First-principles data

| formula | space group | method | remark | result |
|---|---|---|---|---|
| orthorhombic In2CdSiAs2P2 | No. 42 | DFT (PBEsol) | - | hole mass (harmonic mean over directions) 0.139 m_e; shear modulus (Hill average) 32.02 GPa; Young's modulus (Hill average) 82.85 GPa; highest zone-centre vibration of the computed cell 437.8 cm⁻¹; energy of mixing from CdIn2SiAs4 and CdIn2SiP4 in the I-42m structure 6.097 meV/atom; Poisson's ratio (Hill average) 0.294 |
| tetragonal Bi2Mg2RbCs | No. 99 | r2SCAN meta-GGA | - | hole mass (harmonic mean over directions) 0.436 m_e |
| LaScCu2O2Te2 | P4mm | r2SCAN meta-GGA | doubtful | hole mass (harmonic mean over directions) 0.436 m_e |
| tetragonal Na4Rb3CsSe2Te2 | No. 107 | r2SCAN meta-GGA | doubtful | hole mass (harmonic mean over directions) 1.123 m_e |